First-principles data

Compound	Case	Method	Remark	Activation energy Ea (reference: reactants adsorbed separately) [eV]
conversion of surface-bound RuCl4 and BH2 into surface-bound RuCl3 and BH2Cl on Ru(0001)	-	r²SCAN+rVV10//rev-vdW-DF2	the same calculation in rev-vdW-DF2 missed its lab check; further bonds break past the saddle; the top lies below the separated reactants or products	0.51
reaction SiCH3* + H* → CH4* + Si* on Si-terminated NiSi2(111)	-	RPBE//rev-vdW-DF2	-	1.92
reaction MoCp2Cl2* + BH2* → MoCp2Cl* + BH2Cl* on Mo(110)	-	RPBE//rev-vdW-DF2	the barrier may be far too high, as the path may not begin at the reactant's lowest pose	1.57
step from cyclo[CCH(O)CHCHCHCH]* and O* (initial state) to cyclo[CCCH(O)CHCHCH]* and OH* (final state) on the Rh(211) facet	-	optB88-vdW//rev-vdW-DF2	the same calculation in rev-vdW-DF2 missed its lab check	1.14
reaction H2O* + Cl* → HCl* + OH* on the Ni/Si-terminated NiSi(111) surface	-	r²SCAN+rVV10//rev-vdW-DF2	the same calculation in rev-vdW-DF2 missed its lab check; the top lies below the separated reactants or products	0.59
reaction Ir(MeCp)(chd)* + O* → Ir(MeCp)* + cyclo[CH(O)CHCH2CH2CHCH]* on Ir(111) precovered with 7.4 O per nm²	1.61 nm² cell, chd: 1,3-cyclohexadiene	RPBE//rev-vdW-DF2	an adsorbed state may be short-lived; the path may rise further; only an estimate, as no saddle converged	1.72
reaction Ni(CH2CHCH2)(Cp)* + H* → Ni(Cp)* + CH3CHCH2* on Al/Ni-terminated NiAl(110)	-	rev-vdW-DF2	this method missed its lab check; the path may rise further; only an estimate, as no saddle converged	0.78
reaction Ti(CH3CH(CH2)CH3)CpCl2* + H* → TiCpCl2* + CH3CH(CH3)CH3* on Al-terminated Al3Ti(110)	-	RPBE//rev-vdW-DF2	-	0.41
reaction cod* + O* → cyclo[CH2CH2CHCHCH2CHCHCH]* + OH* on Cu(111)	cod: 1,5-cyclooctadiene	rev-vdW-DF2	this method missed its lab check	0.58
the reaction Co(CH3CH(CH2)CH3)Cl* + H* → CoCl* + CH3CH(CH3)CH3* on Al/Co-terminated CoAl(110)	-	r²SCAN+rVV10//rev-vdW-DF2	the same calculation in rev-vdW-DF2 missed its lab check; the energy of spin polarization is rev-vdW-DF2's; the program warned about an electronic state; may be too high, as its change with spin is borrowed; the slab's lower magnetic state isn't used	1.19
formation of C2H6* and Zn* from Zn(C2H5)* and H* on Ni(111)	-	r²SCAN+rVV10//rev-vdW-DF2	the same calculation in rev-vdW-DF2 missed its lab check	1.46
reaction N2H4* + I* → NH2NH* + HI* on the N/Ti-terminated TiN(100) surface	-	r²SCAN+rVV10//rev-vdW-DF2	the same calculation in rev-vdW-DF2 missed its lab check; a lower minimum lies just before the saddle; the top lies below the separated reactants or products	1.76
SiI* + H* → HI* + Si* on the Ni-terminated δ-Ni2Si(100) surface (b < a < c)	-	r²SCAN+rVV10//rev-vdW-DF2	the same calculation in rev-vdW-DF2 missed its lab check; a bond is so stretched that an adsorbate may be little more than its pieces; a lower path, on which other bonds change too, may exist	1.40
elementary step MoF6(ads) + Si(ads) → MoF5(ads) + SiF(ads) on tetragonal MoSi2(112) with Si termination	-	rev-vdW-DF2	this method missed its lab check; the surface itself rearranges; a lower path, on which other bonds change too, may exist; only an estimate, as no saddle converged	2.42
the reaction TaF* + H* → Ta* + HF* on Al-terminated Al3Ta(110)	-	optB88-vdW//rev-vdW-DF2	the same calculation in rev-vdW-DF2 missed its lab check; the saddle is only one stage's, and another may be higher; DFT didn't follow the whole path	2.09
reaction Ti(CH3)2Cp2* + H* → Ti(CH3)Cp2* + CH4* on Si-terminated C54-TiSi2(111)	-	rev-vdW-DF2	this method missed its lab check	0.95
formation of HF* and Zn* from ZnF* and H* on W(110)	-	RPBE//rev-vdW-DF2	the saddle is only one stage's, and another may be higher; DFT didn't follow the whole path	1.37
reaction of adsorbed NH3 with adsorbed Cl to form adsorbed NH2 and adsorbed HCl on the Si-terminated (10-12) facet of TaSi2	-	r²SCAN+rVV10//rev-vdW-DF2	the same calculation in rev-vdW-DF2 missed its lab check	1.41
the reaction CuI* + H* → Cu* + HI* on Al-terminated θ-CuAl2(001)	-	optB88-vdW//rev-vdW-DF2	the same calculation in rev-vdW-DF2 missed its lab check; a lower path, on which other bonds change too, may exist; only an estimate, as no saddle converged	1.87
surface step AlCl3* + RhCl3* → AlCl4* + RhCl2* on the Al/Rh-terminated (110) face of RhAl	-	rev-vdW-DF2	this method missed its lab check; close to its periodic image, so may depend on the cell's size; an earlier saddle may be higher; further bonds break past the saddle	0.00
*Si3H8 + *Br → *SiH3SiH2SiH2 + *HBr over Si-terminated TiSi(210) (cell axes b < c < a)	-	optB88-vdW//rev-vdW-DF2	the same calculation in rev-vdW-DF2 missed its lab check; an adsorbate has partly split; a lower path, on which other bonds change too, may exist	1.71
elementary step TiF4* + AlCl3* → AlCl3F* + TiF3* on the Al-terminated (110) surface of γ-TiAl	-	optB88-vdW//rev-vdW-DF2	the same calculation in rev-vdW-DF2 missed its lab check	0.87
step in which adsorbed AlH(CH3)2 and adsorbed RuF5 react to give adsorbed AlH(CH3)2F and adsorbed RuF4 on Al-terminated RuAl(100)	-	rev-vdW-DF2	this method missed its lab check	0.55
step in which adsorbed CoCl2 and adsorbed SiCl3 react to give adsorbed CoCl and adsorbed SiCl4 on Si-terminated CoSi2(111)	-	r²SCAN+rVV10//rev-vdW-DF2	the same calculation in rev-vdW-DF2 missed its lab check; further bonds break past the saddle	1.35
β-Mo2N(001) surface reaction MoNI2(ad) + H(ad) → MoNI(ad) + HI(ad) (Mo/N termination)	-	rev-vdW-DF2	this method missed its lab check; only an estimate, as no saddle converged	1.94